DFT results

Crystal & Symmetry & System & Functional & Remark & Highest zone-center phonon [cm⁻¹] \\
\hline
Hg$_2$Zn$_3$SSe$_4$ & R3m & (11$\bar{2}$0) plane strained biaxially by +3.6% & DFT (r2SCAN) & without LO-TO splitting & 286 \\
CsInBr2 & R-3m & +2.25% biaxial strain in the (0001) plane, other dimensions held & DFT-PBEsol & without LO-TO splitting & 82 \\